Calculated properties

The band of the bend of OH bonded to Al (mixed with the Al-O stretch of OH bonded to Al; 3 modes per cell) at the reacting site before the step O-H* + Hf(NMe2)4 → O-Hf(NMe2)3* + HNMe2 on AlN(10-10) surface with each top-layer Al capped by one OH and each top-layer N by one H (in-plane cell area of 0.9 nm²) was studied in rev-vdW-DF2, where its intensity-weighted centroid of the harmonic frequencies equals 831 cm-1.
an interfacial Ge dangling bond (O₂Ge back-bonds) at the Ge(001)/GeO2 interface, structural model 2 (1.1 Å into the amorphous GeO2 from interface 1, total charge 0, reaction: Ge• + HCl → Ge-Cl + H) was studied in LC-ωPBE (remark: one path at one site in one model; the released atom ends up bonded, not free; may include a change elsewhere in the stack; the start is hardly a minimum; not checked against measurements), where its energy of the reaction-path starting point relative to the neutral dangling bond and HCl at infinite separation equals 0.68 eV.
Within RPBE ΔSCF on r2SCAN+rVV10 geometries, a Si atom (bonded to 2 H and 2 N, and to 2 Ru of the surface) of intact adsorbed SiH2(NHtBu)2 on Ru(0001) slab with H adatoms in threefold fcc sites at full monolayer coverage (adsorbed at an areal density of 0.63/nm²) (remark: not checked against measurements; at best metastable, as a reacted form is lower) is found to have a core-level Si 2p3/2 binding-energy shift (relative to Si bonded to 2 H and 2 N in gaseous SiH2(NHtBu)2, after adding the adsorbate-free surface's work function) of -0.65 eV.
the vapor-phase oxidative addition (OA) step PtCl2(CO)2 + HF → PtHCl2F(CO)2 was studied in ωB97X-D3(BJ), where its entropy of activation at 298 K with respect to the free reactants (singlet channel, 1 bar standard state) equals -126.4 J/(mol K) and its zero-point vibrational energy contribution to the enthalpy of activation from separated reactants along the singlet path equals -3.5 kJ/mol.
N_O point defect close to the interface of amorphous Al2O3 on amorphous InGaZn4O7 (at a depth of 0.3 Å in amorphous Al2O3 from interface 1) was studied in TASK (remark: one site in one model; the glass itself may hold the carrier; includes a wider rearrangement of the stack; the same calculation in HSE06 missed its lab check), where its trap energy E_T − E_V for the +4/+2 transition, with respect to the a-InGaZn4O7 valence band equals 0.08 eV and its trap energy E_T − E_V for the +2/+1 transition, with respect to the a-InGaZn4O7 valence band equals 0.28 eV.
Within HSE06 ΔSCF on r2SCAN geometries, a Ga atom (neighbours O at 1.80, 1.83 and 2.02 Å; H at 1.55 Å; nearest metal In at 2.99 Å; 1.55 Å from the defect) at an O vacancy holding two H (charge 0; as two H on metals; the missing O was bonded to 2 Ga; nearest metals Ga at 1.7 Å, Ga at 1.9 Å, Ga at 2.6 Å, In at 3.4 Å and In at 3.5 Å) in amorphous In-Ga oxide (In:Ga = 1:2) (remark: not checked against measurements; a learned potential made the glass; includes a lasting rearrangement of the glass) is found to have a ΔBE(Ga 2p) relative to the Ga mean in the defect-free film of -0.09 eV.
An N atom (bonded to 2 C and Mo, and to Cu of the surface; one of 2 alike) of intact adsorbed Mo(NtBu)2(NMe2)2 on bare Cu(111) (coverage 0.67 per nm²) was studied in PBEsol ΔSCF on r2SCAN+rVV10 geometries (remark: its lab check passed, but had no case like this), where its N 1s binding energy (referenced to the Fermi level, calibrated to one measured line) equals 398.75 eV.
Ir diffusion by exchange with a vacancy in CoSi2 [No. 225] (begun from Ir on an Si site and an Si vacancy, lowest pair configuration with Ir relocated to an Co site) was studied in RPBE on r2SCAN geometries (remark: not checked against measurements; the host rearranges differently round the pair and the lone vacancy), where its solute–vacancy binding energy (positive = attractive) equals 0.53 eV.
O_i near the SiO2/4H-SiC(11-20) interface (3.5 Å into the amorphous SiO2 from interface 1, bonded to 1 O + 1 Si at charge +1, bonded to 2 Si at charge -2, Fermi level at the VBM of 4H-SiC, against O2 molecules) was studied in HSE06 (remark: one site in one model; the defect moves or rebonds away from this site; not checked against measurements), where its formation energy (q = -1) equals 3.22 eV.
Ti diffusion by exchange with a vacancy in ZrC [No. 225] (occupying the Zr lattice site, associated with a missing Zr atom) was studied in PBEsol on r2SCAN geometries (remark: not checked against measurements), where its solute–vacancy binding energy (positive = attractive) equals 0.60 eV.
the reaction AlH* → Al* + H* on Al-terminated D023-ZrAl3(110) was studied in RPBE//rev-vdW-DF2 (remark: this method puts whole depositions too far uphill), where its reaction energy at infinite separation of the adsorbed species equals -0.19 eV.
W substituting for Al at the (211) twin boundary in θ-CuAl2 (substituting on the most compressed Al site, one solute atom per 0.74 nm²) was studied in r2SCAN (remark: not checked against measurements), where its bulk-to-segregation-site energy difference for the solute, substitutional in bulk CuAl2 as reference (negative = exothermic segregation) equals -0.37 eV.